Calculated properties

Q: What does a mean-field microkinetic model on RPBE//rev-vdW-DF2 (worse than guessing on published processes) give for the Ru(butadiene)(ethylbenzene)/O₃ thermal ALD process for Ru on Ru(101̄1) (doses: 10 Pa for 2 s then 100 Pa for 10 s, with 5 s purges, PhEt: ethylbenzene) (remark: this model missed its lab check; the precursor already loosens a ligand as it lands; the model has no sink for the precursor's carbon, so any that stays limits growth; saturation is unsure, as dense layers rebuild the surface; self-limited growth)?
A: The net areal density of Ru atoms added per cycle at 200 °C is 1.3 atoms/nm², the net areal density of Ru atoms added per cycle at 300 °C is 6.0 atoms/nm² and the net areal density of Ru atoms added per cycle at 400 °C is 5.2 atoms/nm².